Simulation summary

At the DFT (PBE) level, a two-dimensional structure of HfS2 (hafnium disulphide) shows a VBM depth below vacuum of 6.91 eV. At the HSE06 hybrid DFT level, the (110) surface plane of tetragonal BiSrBaCl (No. 123) (6.6 Å film) shows a CBM depth below vacuum of 2.37 eV. At the DFT (PBEsol) level, a neutral B interstitial in fluorite-type CoSi2 (Fm-3m) (48-atom cell) (remark: doubtful: a reported test of magnetic order or of stability may not show what is said of it) shows a largest host-atom relaxation distance of 2.300 angstrom. At the revTPSS level, hexagonal PdTiGe (No. 189) (remark: doubtful: it includes the strain energy of another functional's geometry) shows an enthalpy of formation of -0.78 eV atom⁻¹.